Q: What does r²SCAN give for monoclinic YMg₂Ga₄ intermetallic (C2/c, No. 15)?
A: The interband ε2 (3 eV) is 20 and the interband ε2 (5 eV) is 6.1.

Task: estimate the r²SCAN result for orthorhombic Ba₃Pt₃Sn intermetallic (Cmcm, No. 63).
Answer: interband ε2 (0.5 eV) 57, interband ε2 (0.75 eV) 29, interband ε2 (1 eV) 18, interband ε2 (1.25 eV) 13, interband ε2 (1.5 eV) 13 and interband ε2 (2 eV) 14